Computed values

Task: estimate the r2SCAN result for self-trapped holes (a peroxide at charge +2) in amorphous Ga-Zn oxide (Ga:Zn = 1:5) (charge +2, as a peroxide ion, with O bonded to Ga at 1.94 Å, Zn at 2.22 Å, and O bonded to Zn at 1.98 Å, Zn at 2.05 Å) (remark: a learned potential made the glass; the holes would rather be in the valence band).
Answer: interatomic distance in the O–O bond 1.483 angstrom, highest harmonic vibrational frequency of the defect atoms (host fixed) 846 cm-1 and mean QTAIM charge of those O atoms -0.70 e

Task: estimate the r2SCAN result for interstitial O in amorphous In-Ga-Zn oxide (In:Ga:Zn = 3:1:1) (charge 0, as a peroxide ion, with O bonded to Zn at 1.99 Å, In at 2.18 Å, and O bonded to In at 2.15 Å, In at 2.24 Å, In at 2.64 Å) (remark: a learned potential made the glass).
Answer: interatomic distance in the O–O bond 1.467 angstrom, highest harmonic vibrational frequency of the defect atoms (host fixed) 894 cm-1 and mean QTAIM charge of those O atoms -0.70 e